formula & space group & system & theory & remark & result \\
\hline
rutile TiO$_2$ & - & ruthenium replacing titanium, total magnetic moment 1 μB for q = -1 and 0 μB for q = -2 & HSE06 + one-dimensional multiphonon theory & depends on the cell's size; other routes probably dominate; such values missed their lab check badly, and real capture can be far faster & direct nonradiative multiphonon electron capture cross section at T = 300 K, initial charge state -1 1.7e-18 cm²; direct nonradiative multiphonon electron capture cross section at T = 150 K, initial charge state -1 2.2e-18 cm²; direct nonradiative multiphonon electron capture cross section at T = 450 K, initial charge state -1 1.5e-18 cm²; electron capture coefficient C$_n$ at 300 K by direct multiphonon capture, initial charge state -1 2.2e-11 cm³/s; local Arrhenius activation energy of the electron-capture cross-section σ$_n$ at about 300 K, trap charge -1 before capture -0.01 eV \\
non-crystalline HfO$_2$ layer over a non-crystalline InGa$_3$Zn$_2$O$_8$ underlayer & - & O atom (bonded to 1 Ga at 1.86 Å, 1 Hf at 2.08 Å and 1 In at 2.12 Å; 2.1 Å from the defect's centre; 1.8 Å into the amorphous InGa3Zn2O8 from the interface) at a Ga vacancy with added 3 H (charge +3; spin moment 1 μB; 2.4 Å into the amorphous InGa3Zn2O8 from the interface) in a stack & PBEsol ΔSCF on HSE06 geometries & atoms' shifts narrowly missed their lab check; one small model of the interface; includes a wider rearrangement of the stack; an unsure alignment; atoms move off their sites & O 1s binding energy shift due to initial-state effects, relative to the line averaged over the interior of the amorphous InGa$_3$Zn$_2$O$_8$ before the defect is introduced 0.63 eV; final-state contribution to the O 1s core-level shift relative to the mean line inside defect-free amorphous InGa$_3$Zn$_2$O$_8$ 0.01 eV \\
bare Cu$_2$O(111) surface & - & surface O atom (bonded to 3 Cu, and to Al of the adsorbate; 0.4 Å below the adsorbate-free surface's top heavy atom) beside reacted AlEt3 (split into C4H10Al (on Cu and O) and C2H5O (with O from the slab, with no bond to the surface)), surface coverage 0.81 nm⁻² & r2SCAN ΔSCF on r2SCAN+rVV10 geometries & its lab check passed, but had no case like this; another termination may be more stable; the surface is metastable, as it has a lower form; other products may be lower & O 1s binding energy (referenced to the vacuum level of the adsorbate-free surface, calibrated to one measured line) 536.15 eV; O 1s chemical shift referenced to the substrate's own O 1s line 0.42 eV; O 1s XPS shift due to initial-state effects, measured from the substrate's own peak -0.01 eV; O 1s XPS shift due to final-state effects, measured from the substrate's own peak 0.43 eV \\
Cu & Fm$\bar{3}$m & (100) cleavage through a layer of substitutional Li on Cu sites, lithium sheet concentration 3.92/nm², equivalent to 1 in every 4 primitive planar cells, neutral supercell, split at an interlayer distance of 1.79 Å & r2SCAN meta-GGA & not checked against measurements & W$_{sep}$(with Li) − W$_{sep}$(pure) per Li atom for rigid cleavage -0.46 eV; maximum traction under rigid separation 20.7 GPa; relative change in cohesive strength (peak traction) vs. the pure crystal -12.0 % \\
polar Pca2₁ phase of Hf$_{0.5}$Zr$_{0.5}$O$_2$ doped with C on 3.12% of anion sites and compensated by vacancies on 3.12% of O sites & - & no applied stress, random alloy modelled by one Hf$_{16}$Zr$_{16}$C$_2$O$_{60}$ SQS, single-domain, axis convention: 1 the longest axis, 3 parallel to P on the fluorite-referenced branch & GGA-PBEsol & not checked against measurements & stiffness tensor element c$_{44}$ 72 GPa; stiffness tensor element c$_{55}$ 74 GPa; stiffness tensor element c$_{66}$ 104 GPa \\
m-HfO$_2$ & - & hydrogen at an interstitial site adjacent to silicon replacing hafnium, total magnetic moment 1 μB for q = 0 and 0 μB for q = -1 & r2SCAN meta-GGA & one charge is never the lowest (negative U); such values missed their lab check & E$_{rel}$ (q = -1, from the q = 0 geometry) 2.63 eV \\
β-Ga$_2$O$_3$ & - & oxygen vacancy adjacent to calcium replacing gallium, charge +3, spin 1, on the Ga site with 4 O at a mean 1.84 Å and the O site with 3 Ga at a mean 1.91 Å, about C1 symmetry, nucleus: Ga with 4 O at 1.82 to 1.86 Å, 3.38 Å from the atom with the most spin & HSE06 hybrid DFT & the isotropic part lacks core polarization & smallest-magnitude principal value of the ⁶⁹Ga hyperfine tensor -6.85 MHz; intermediate-magnitude principal value of the ⁶⁹Ga hyperfine tensor -7.54 MHz; ⁶⁹Ga principal hyperfine coupling constant (largest in magnitude) -7.65 MHz \\
clean Mo(110) surface after addition of 28.6 H/nm² & - & recoil ejection of MoH2 from the surface, kick along the outward normal to the group MoH2 as a whole, which has 6 Mo-Mo and 5 Mo-H bonds to the surface and whose Mo lies 1.59 Å below the highest atom, 0.84 nm² cell at 0 K, one trajectory after a recoil of 6.639 eV, the departing fragment being the kicked atoms with any ligands that hung on them, less any that have broken away & r2SCAN molecular dynamics & - & μ of the departing fragment within its integration spheres at 16.19 fs 1.11 μB; μ of the departing fragment within its integration spheres at 31.59 fs 1.66 μB; μ of the departing fragment within its integration spheres at 49.19 fs 1.87 μB; μ of the departing fragment within its integration spheres at 73.39 fs 2.04 μB; μ of the departing fragment within its integration spheres at 104.42 fs 1.91 μB; μ of the departing fragment within its integration spheres at 145.54 fs 1.93 μB \\
alpha-quartz SiO2 & P3221 & F on O's site next to Hf on Si's site, net spin 0 μB at charge +1 and 1 μB at charge 0, in a metastable form at charge +1 & DD-r2SCAN & it has rearranged away from the named sites; one charge is never the lowest (negative U); the carrier changes its orbital on the way; one vibration describes it poorly; such barriers missed their lab check, and real ones can be far lower & classical hole capture barrier at charge 0 from the configuration coordinate diagram 1.78 eV; Marcus activation energy for hole capture by the defect in charge state 0 1.27 eV \\
Ru(0001)-(2×2) with 0.25 ML of O in hcp sites & - & surface Ru atom (bonded to O and 9 Ru, and to 2 C and Co of the adsorbate; 1.0 Å below the adsorbate-free surface's top heavy atom) beside reacted dicobalt hexacarbonyl tert-butylacetylene (split into C12H9Co2O6 (on O and Ru) and H (on Ru)), surface coverage 0.57 nm⁻² & r2SCAN+rVV10 & other products may be lower & Ru-O bond distance 2.04 Å; smallest bonded Ru–Ru distance 2.68 Å; longest Ru–Ru bond 2.83 Å; closest Ru–C contact distance to the adsorbate 2.16 Å; maximum Ru–C bond distance to the adsorbate 2.22 Å; Ru–Co(ads) bond length 2.66 Å \\
zinc-blende CdTe & F$\bar{4}$3m & cadmium vacancy adjacent to fluorine replacing tellurium, charge +1, atom: F with 2 Cd at 2.20 Å, part of the defect & r2SCAN ΔSCF & such values missed their lab check, which had only other elements & F 1s core-level shift with respect to F_Te in the +1 charge state -0.08 eV; initial-state contribution to the F 1s core-level shift relative to substitutional F on the Te site in charge state +1 -0.12 eV; final-state contribution to the F 1s core-level shift relative to F on the Te site in charge state +1 0.04 eV \\
reaction Rh(acac)(cod)* → Rh(cyclo[CH2CH2CHCHCH2CHCHCH])(acac)* + H* on Rh(111) precovered with 7.6 O per nm² & - & 1.57 nm² cell, acac: acetylacetonate, cod: 1,5-cyclooctadiene & harmonic transition-state theory on RPBE//rev-vdW-DF2 & the layer rearranges into a higher form than its reference, and a lower one may exist; the layer has a lower arrangement that the search missed; the search may have missed a lower arrangement of the layer; may be too fast, as any rise to the separated fragments isn't counted; the reactant is unbound in this method, so this means little & log10 of the forward rate coefficient in s⁻¹ at 200 °C -11.4; log10 of the forward rate coefficient in s⁻¹ at 300 °C -7.2; log10 of the forward rate coefficient in s⁻¹ at 400 °C -4.2 \\